Simulation summary

crystal	space group	case	method	remark	result	experiment
monoclinic Ru$_2$SeS$_3$	P2$_1$	-	r2SCAN	-	net spin moment 0.00 μB/atom	-
CuCdAuSiTe4	P222	-	HSE06+D3	-	ΔH$_f$ 0.04 eV atom⁻¹	-
rhombohedral ZnMo$_3$O$_7$	R3	-	r2SCANh	-	theoretical smallest valence-to-conduction band separation at the same k-point 1.75 eV; theoretical band-gap energy (incl. SOC) 1.73 eV; mass density 6.28 g/cm³; decomposition energy ΔE$_d$ (compound minus competing phases) 71 meV atom⁻¹	-
tetragonal BaCd$_2$Zn$_4$	I4/mmm	-	r2SCAN, from the optical spectrum	-	Drude plasma energy ħω_p 4.72 eV	-
LiScSn3O8	P63mc	temperature: 300	Boltzmann equation in PET-MAD, on a structure that the potential relaxed and DFT didn't	-	ratio of coherences' conductivity κ$_C$ to total lattice thermal conductivity at 300 K (Boltzmann equation, machine-learned force field) 2.51 %; MLIP-BTE ratio of four-phonon to total scattering for heat-conducting modes at T = 300 K 2.5 %; phonon mean free path at 50% cumulative lattice thermal conductivity at 300 K (BTE, machine-learning potential) 96.5 nm; lattice thermal conductivity along the a axis at 300 K from the Boltzmann transport equation with a machine learning interatomic potential 15.27 W m⁻¹ K⁻¹; lattice thermal conductivity along the b axis at 300 K from the Boltzmann transport equation with a machine-learning potential 15.27 W m⁻¹ K⁻¹; c-axis lattice thermal conductivity at 300 K from the Boltzmann transport equation with a machine-learned potential 9.52 W m⁻¹ K⁻¹	-
monoclinic SrCeCu$_2$O$_4$	C2/m	-	r2SCAN+U	-	modulus of rigidity 27 GPa; Young modulus 74 GPa	-
ZnAlSbTe	R3m	(10-11) surface	r2SCAN+rVV10	may be polar	γ$_{surf}$ 0.80 J/m²	-
Ba3Lu4O9	R3	temperature: 300, mass of: Ba, mass: 35.0	Boltzmann equation in PET-MAD, on a structure that the potential relaxed and DFT didn't, with Ba's mass set to 35	-	average lattice thermal conductivity at 300 K from the Boltzmann transport equation (machine-learned potential, mass of one element changed) 1.68 W m⁻¹ K⁻¹; average κ$_L$ at 300 K without isotope scattering (MLIP, BTE, one element's mass altered) 1.68 W m⁻¹ K⁻¹; average phonon linewidth-to-frequency ratio at 300 K from the Boltzmann transport equation using a machine-learned potential with the mass of one element altered 5.41 %; wave-like tunneling fraction of κ$_L$ at 300 K from the Boltzmann transport equation with a machine learning potential and one element's atomic mass altered 36.19 %; relative contribution of four-phonon processes to the scattering of heat-carrying modes at 300 K, from the Boltzmann transport equation with a machine-learned potential and one element's atomic mass modified 11.0 %; phonon mean free path at 50% cumulative lattice thermal conductivity at 300 K (BTE, machine-learning potential, one element's mass changed) 5.8 nm	-
tetragonal ZnFe$_2$O$_3$	I-4m2	temperature: 300	Boltzmann equation in PET-OMat, on a structure that the potential relaxed and DFT didn't	-	orientationally averaged κ$_{ph}$ at T = 300 K from the BTE with MLIP force constants 16.47 W m⁻¹ K⁻¹; lattice thermal conductivity along the most conductive direction at 300 K from the Boltzmann transport equation with a machine-learned potential 20.75 W m⁻¹ K⁻¹; LTC in the most thermally resistive direction at 300 K from the phonon Boltzmann equation with MLIP force constants 7.90 W m⁻¹ K⁻¹; MLIP-based Boltzmann-transport lattice thermal conductivity anisotropy (highest/lowest direction) at 300 K 2.63; direction-averaged LTC in the isotopically pure limit at 300 K (MLP-based phonon BTE) 16.73 W m⁻¹ K⁻¹; phonon ⟨Γ/ω⟩ at 300 K (MLIP, BTE) 1.77 %	-
HfGeTe	P4/nmm	-	r2SCAN	-	mass density 8.83 g/cm³; decomposition energy ΔE$_d$ (compound minus competing phases) -23 meV atom⁻¹; cohesive energy per atom 4.93 eV atom⁻¹; density of states at the Fermi level 0.20 per eV per atom	density = 9.88 g/cm³ (tetragonal, X-ray density)
tetragonal HfTaIr$_2$SnBi	P-4m2	-	r2SCAN	-	theoretical smallest valence-to-conduction band separation at the same k-point 1.40 eV	-
orthorhombic Hg$_2$CdTe$_2$S	Cmc2$_1$	-	r2SCAN+rVV10	-	mass density 7.10 g/cm³; decomposition energy ΔE$_d$ (compound minus competing phases) 56 meV atom⁻¹; cohesive energy per atom 2.13 eV atom⁻¹	-